When YNbSi (space group P4/nmm) is calculated with PET-MAD-S 1.6 (machine-learned potential), the ΔHf is -0.70 eV/atom.